Computed values

## InGaZnO₄ (amorphous, quench rate = 3 K/ps), In atom (with a share of the trapped electrons; neighbours O at 2.19, 2.31, 2.32 and 2.33 Å; nearest metal In at 2.95 Å; 4.58 Å from the defect) at interstitial H (charge -1; as a hydroxyl; nearest metals In at 2.5 Å, Zn at 2.6 Å, In at 2.6 Å, Ga at 2.8 Å and Zn at 2.8 Å)
r2SCAN ΔSCF results
remark: not checked against measurements; a learned potential made the glass; it may ionize in a larger cell; metals trap two of the electrons, and in HSE06 such forms are almost never as stable as charge +1; without the cell's charged background, about 0.2 eV higher per unit of positive charge
core-level In 3d binding-energy shift (relative to its element's mean in the defect-free film): -0.28 eV